Within r2SCAN + one-dimensional multiphonon theory with HSE06 coupling, Au on In's site in bixbyite In2O3 in Ia-3 (on the In site with 6 O neighbours at a mean 2.19 Å, net spin 1 μB at charge +1 and 0 μB at charge 0, in a metastable form at charge +1) (remark: one charge is never the lowest (negative U); the host also self-traps holes; depends on where the coupling is taken; such values missed their lab check badly, and real capture can be far faster) is found to have a direct multiphonon hole capture cross-section at 300 K, charge state 0 of 7.8e-16 cm².
the aqueous cleavage of the Si-N bond of Si(NH2)3-NH2 (a cluster model of silicon nitride) by acid hydrolysis with H3O⁺ (4 further explicit waters, etchant at 1 mol/L, associative path) was studied in LC-ωPBE-D3(BJ)/SMD//B3LYP-D4 (remark: this method missed its lab check; ωB97M-V's Si-N barriers are far below those from measured etch rates), where its Δ‡G at 25 °C (greatest increase from the reactants or any preceding local minimum) equals 41.3 kJ/mol and its log10 k (Eyring, per bond, k in s⁻¹, 25 °C, 1 M etchant) equals 5.6.
Within ωB97X-D3(BJ), the protolytic elimination of HI from SiH2I2 + H2O2 to form SiH2IOOH in the gas phase is found to have a length of the first reactant's silicon–iodine bond undergoing reaction of 2.41 Å, a MBO(Si–I) for the reacting bond in the first reactant of 1.18, a q(Si) (Hirshfeld, reactant 1) of 0.24 e, a bond distance d(H–O) (reactant 2, reacting bond) of 0.97 Å and a BO_Mayer(H–O) of the reacting bond in reactant 2 of 0.98.
Within HSE06 + transition-state theory with a kT/h prefactor, a Ge dangling bond (backed by two Si and one Ge) near the interface of SiO2 on relaxed Si0.5Ge0.5(001) (0.9 Å into the Si0.5Ge0.5 from interface 1, total charge 0, reaction: Ge-H → H in one of that atom's back bonds) (remark: one path at one site in one model; this method missed its lab check) is found to have a log10(k_f/s⁻¹) with zero-point energy correction at 125 °C of -7.3 and a log10(k_f/s⁻¹) with zero-point energy correction at 400 °C of 1.2.
Within DFT-r2SCAN, a carbon–copper defect pair (C(O)–Cu(i)) in baddeleyite-type HfO2 (defect charge -1, O site with CN = 4, host d(O–Hf) = 2.14–2.25 Å) (remark: such values missed their lab check) is found to have an initial-state O 1s BE shift vs. pristine bulk (one atom at 3.4 Å from the defect center, lower-valued of 2 distinct environments there) of -0.40 eV, an initial-state O 1s core-level binding energy shift relative to the pristine crystal for an atom 3.4 Å from the defect center (higher value of 2 inequivalent site types at that distance) of -0.24 eV and a ΔE_B(O 1s) w.r.t. perfect bulk (initial-state approx., 1 atom, 5.0 Å from defect center) of -0.37 eV.
An O atom (bonded to H and C; donating an H bond to O) of intact adsorbed tBuCOOH on hydroxylated monoclinic ZrO2(-111), with 4.5 bridging OH per nm² (coverage 0.75 per nm²) was studied in r2SCAN on r2SCAN+rVV10 geometries (remark: at best metastable, as a reacted form is lower), where its ground-state Bader charge of O equals -1.25 e, its Q_Bader of O (final state, incl. core-hole charge) equals -0.74 e and its Bader electron gain ΔN of the adsorbate in response to core ionization (overestimates the transferred charge) equals 0.15.
Within rev-vdW-DF2, SiH2I2 adsorbed on θ-TaN(0001), with a full layer of NH in the places of the next N (coverage 1.12 per nm², reacted: split into SiH2I (on N) and I (unbound), 1 I-Si bond opened) (remark: not checked against measurements; an idealized termination; other products may be lower) is found to have a reactive adsorption energy from the gas (negative if exothermic) of -0.56 eV.
Within DFT-r2SCAN, a Ga atom (bonded to 5 O; to 4 O without the defect; 2.60 Å from the defect) at interstitial H (charge -1; as a hydroxyl; nearest metals Ga at 2.4 Å, Ga at 2.5 Å, Ga at 2.6 Å, Ga at 2.6 Å and Ga at 2.9 Å) in amorphous-phase Ga2O3 (remark: not checked against measurements; a learned potential made the glass; metals trap two of the electrons; includes a lasting rearrangement of the glass; without the cell's charged background, about 0.2 eV higher per unit of positive charge; with the core hole its sign may differ) is found to have an initial-state Ga 1s binding energy relative to the average for gallium in the defect-free film of -0.01 eV and a Ga 1s binding energy shift in the initial-state approximation, relative to the same atom without the defect of -0.40 eV.
A boron–nitrogen defect pair (B(Al)–N(i)) in AlN (charge -1, Cs symmetry, local vibrational mode: the 2nd highest of 3) was studied in PBEsol at r2SCAN's lattice, where its ν_harm equals 969 1/cm.
Within DFT-PBEsol, the band of the antisymmetric C-H stretch of CH3 bonded to Ga (4 modes per cell) at the reacting site before the step O-GaMe2* + H2O → O-GaMe(OH)* + CH4 (earlier: GaMe3 binds at O-H and loses Me as CH4) on a-InGaZnO4 (6.9 OH/nm²) (simulation cell of 1.2 nm²) (remark: not checked against measurements; one small patch, and a learned potential made the glass; noisy force constants) is found to have an integrated IR absorption intensity per cell, polarised along the surface normal of 11 km/mol.
Within LC-ωPBE-D3(BJ)/SMD//B3LYP-D4, aqueous Si-O scission with HF as the etching species (Si(OH)2F-OSi(OH)3 cluster for SiO2) (2 additional explicit H₂O, etchant at 1 mol L⁻¹, associative reaction path) (remark: this method missed its lab check) is found to have a Δ‡G at 25 °C (greatest increase from the reactants or any preceding local minimum) of 46.3 kJ/mol and a log10 k (Eyring, per bond, k in s⁻¹, 25 °C, 1 M etchant) of 4.7.
Within r2SCAN ΔSCF on r2SCAN+rVV10 geometries, a Si atom (in Cl5Si2; bonded to 3 Cl and Si) of reacted Si2Cl6 (split into Cl5Si2 (on Al) and Cl (on Al)) on bare (111)-oriented aluminum surface (adsorbate coverage of 0.91 per nm²) (remark: not checked against measurements; other products may be lower; a charge-transfer final state, so the main line may lie higher) is found to have a work-function-corrected Si 2p3/2 BE shift (adsorbate-free surface Φ added) relative to Si bonded to 3 Cl and Si in gas-phase Si2Cl6 of -2.72 eV and a final-state term of the Si 2p3/2 CLS (ref. Si bound to 3 Cl and Si in Si2Cl6 gas, adsorbate-free surface WF added) of -1.88 eV.